First-principles data

According to HSE, N on Ge's site next to Si on Ge's site in diamond-cubic Ge (space group Fd-3m) (at the measured lattice, charge 0, spin 1/2, about Cs symmetry, nucleus: Ge with 4 Ge at 2.45 Å, 4.0 Å from the atom with the most spin, mean of 2 alike) (remark: the isotropic part lacks core polarization) has a smallest-magnitude principal value of the ⁷³Ge hyperfine tensor of -11.1 MHz, an intermediate-magnitude principal value of the ⁷³Ge hyperfine tensor of -11.6 MHz and a principal ⁷³Ge HFCC of greatest magnitude of -17.4 MHz.